Computed values

| Formula | Space group | Case | Method | Unit-cell edge length a [Å] | b lattice parameter [Å] | c [Å] | ⟨d⟩ from the doped site to its 6 NNs [Å] | Relative change in mean atomic volume [%] |
|---|---|---|---|---|---|---|---|---|
| MgGaAlO4 | Cm, no. 8 | substitutional zinc impurity at the aluminum site (6-fold site), site fraction 1/8 | DFT-HSE06 | 10.07 | 5.806 | 5.797 | 2.057 | 0.873 |